Calculated properties

scalar-relativistic r²SCAN gives a free pair of neutral beryllium and tellurium atoms (lowest electronic state found, head-on collision, by centre-of-mass energy) (remark: not checked against measurements) a turning-point distance for a collision energy of 1 eV of 1.606 angstrom, a turning-point distance for a collision energy of 3 eV of 1.522 angstrom, a turning-point distance for a collision energy of 10 eV of 1.345 angstrom, a turning-point distance for a collision energy of 30 eV of 1.099 angstrom, a turning-point distance for a collision energy of 100 eV of 0.811 angstrom and a turning-point distance for a collision energy of 300 eV of 0.588 angstrom.
scalar-relativistic LDA predicts that a free pair of neutral bromine and krypton atoms (lowest electronic state found, head-on collision, by centre-of-mass energy) (remark: not checked against measurements) has a turning-point distance for a collision energy of 1 eV of 2.257 angstrom, a turning-point distance for a collision energy of 3 eV of 2.045 angstrom, a turning-point distance for a collision energy of 10 eV of 1.749 angstrom, a turning-point distance for a collision energy of 30 eV of 1.443 angstrom, a turning-point distance for a collision energy of 100 eV of 1.130 angstrom and a turning-point distance for a collision energy of 300 eV of 0.856 angstrom.
scalar-relativistic MP2 predicts that an isolated pair of neutral Li and Ta atoms (lowest electronic state found, head-on collision, by centre-of-mass energy) (remark: not checked against measurements) has a turning-point distance for a collision energy of 300 eV of 0.529 angstrom, a turning-point distance for a collision energy of 1000 eV of 0.3466 angstrom and a turning-point distance for a collision energy of 3000 eV of 0.2181 angstrom.
scalar-relativistic Hartree-Fock predicts that an isolated pair of neutral Na and Ru atoms (lowest electronic state found, head-on collision, by centre-of-mass energy) (remark: not checked against measurements) has a turning-point distance for a collision energy of 1 eV of 2.211 angstrom, a turning-point distance for a collision energy of 3 eV of 1.889 angstrom, a turning-point distance for a collision energy of 10 eV of 1.550 angstrom, a turning-point distance for a collision energy of 30 eV of 1.256 angstrom, a turning-point distance for a collision energy of 100 eV of 0.965 angstrom and a turning-point distance for a collision energy of 300 eV of 0.709 angstrom.
scalar-relativistic PBE0 gives a free pair of neutral lithium and calcium atoms (lowest electronic state found, head-on collision, by centre-of-mass energy) (remark: not checked against measurements) a turning-point distance for a collision energy of 1000 eV of 0.248 angstrom and a turning-point distance for a collision energy of 3000 eV of 0.1319 angstrom.
scalar-relativistic LDA gives an isolated pair of neutral Sr and Ba atoms (lowest electronic state found, head-on collision, by centre-of-mass energy) (remark: not checked against measurements) a turning-point distance for a collision energy of 1000 eV of 0.703 angstrom and a turning-point distance for a collision energy of 3000 eV of 0.4982 angstrom.
scalar-relativistic LDA gives a free pair of neutral iron and lead atoms (lowest electronic state found, head-on collision, by centre-of-mass energy) (remark: not checked against measurements; lacks spin-orbit coupling, which matters here) a turning-point distance for a collision energy of 1 eV of 1.859 angstrom, a turning-point distance for a collision energy of 3 eV of 1.783 angstrom, a turning-point distance for a collision energy of 10 eV of 1.618 angstrom, a turning-point distance for a collision energy of 30 eV of 1.405 angstrom and a turning-point distance for a collision energy of 100 eV of 1.141 angstrom.
scalar-relativistic PBE0 predicts that a free pair of neutral vanadium and zirconium atoms (lowest electronic state found, head-on collision, by centre-of-mass energy) (remark: not checked against measurements) has a turning-point distance for a collision energy of 1000 eV of 0.577 angstrom and a turning-point distance for a collision energy of 3000 eV of 0.3975 angstrom.
scalar-relativistic MP2 gives a free pair of neutral cobalt and silver atoms (lowest electronic state found, head-on collision, by centre-of-mass energy) (remark: not checked against measurements) a turning-point distance for a collision energy of 1 eV of 1.857 angstrom, a turning-point distance for a collision energy of 3 eV of 1.753 angstrom, a turning-point distance for a collision energy of 10 eV of 1.563 angstrom, a turning-point distance for a collision energy of 300 eV of 0.824 angstrom, a turning-point distance for a collision energy of 1000 eV of 0.607 angstrom and a turning-point distance for a collision energy of 3000 eV of 0.4344 angstrom.
scalar-relativistic Hartree-Fock gives a free pair of neutral calcium and indium atoms (lowest electronic state found, head-on collision, by centre-of-mass energy) (remark: not checked against measurements) a turning-point distance for a collision energy of 1 eV of 2.532 angstrom, a turning-point distance for a collision energy of 3 eV of 2.199 angstrom, a turning-point distance for a collision energy of 10 eV of 1.810 angstrom, a turning-point distance for a collision energy of 30 eV of 1.465 angstrom, a turning-point distance for a collision energy of 100 eV of 1.119 angstrom and a turning-point distance for a collision energy of 300 eV of 0.839 angstrom.
scalar-relativistic PBE0 predicts that a free pair of neutral scandium and molybdenum atoms (lowest electronic state found, head-on collision, by centre-of-mass energy) (remark: not checked against measurements) has a turning-point distance for a collision energy of 1000 eV of 0.575 angstrom and a turning-point distance for a collision energy of 3000 eV of 0.3948 angstrom.
scalar-relativistic MP2 predicts that an isolated pair of neutral O and Pd atoms (lowest electronic state found, head-on collision, by centre-of-mass energy) (remark: not checked against measurements) has a turning-point distance for a collision energy of 1000 eV of 0.4508 angstrom.